Simulation summary

* orthorhombic Nb3HfC4 in Cmmm, #65, Ti_Nb (site 1 of 2), substitution level 1/12: PBEsol+DMFT largest persistent d-electron local moment in the paramagnet 0.075 μ_B, largest equal-time local magnetic moment of any d shell 1.651 μ_B
* trigonal ZnCd5S5Te in P3m1, #156, Tl_Cd (site 3 of 5), substitution level 1/20: DFT-HSE06 (remark: doubtful: it includes the strain energy of another functional's geometry) ΔE_sub 1.82 eV